## Cl impurity at the Σ9 (221)[11̄0] symmetric tilt grain boundary in body-centered cubic W, substitutional at the most compressed W site, one solute per 0.90 nm²
r2SCAN results
remark: this method missed its lab check
solute segregation energy, referenced to a substitutional site in bulk W (negative values favour segregation): -1.36 eV